Computed values

[DFT-r2SCAN] La3Pd4Hg4 in Immm, No. 71: bulk modulus = 85 GPa
[MACE-MPA-0 (machine-learned potential)] TiWCo4Ag2 in P-4m2, No. 115: bulk modulus = 169 GPa
[rev-vdW-DF2] ordered SnSe0.5Te0.5 in Cm, No. 8: bulk modulus = 28 GPa
[MACE-MPA-0 (machine-learned potential)] NbAs2 (niobium diarsenide) in C2/m, No. 12, started as C2/m: bulk modulus = 141 GPa
[DFT-PBEsol] SrZnSi2O6 in R-3, No. 148: bulk modulus = 131 GPa
[DFT-PBEsol] CdHg3S2Te2 in R3m: bulk modulus = 48 GPa
[SevenNet-l3i5 (machine-learned potential)] V3Mo3Sb2 in R32, No. 155: bulk modulus = 189 GPa
[DFT-PBEsol] Hf6CoS2 in P-62m, No. 189: bulk modulus = 150 GPa
[MACE-MPA-0 (machine-learned potential)] Cu2GeSe3 (copper germanium selenide) in Cm, No. 8: bulk modulus = 52 GPa
[SevenNet-0 (machine-learned potential)] La2AuHgSi2 in P-6m2, No. 187: bulk modulus = 73 GPa
[DFT-PBEsol] Mn4Co3Fe in P4/mmm, No. 123: bulk modulus = 229 GPa
[DFT-PBEsol] Zr2CoPtSi2 in C2/m, No. 12: bulk modulus = 195 GPa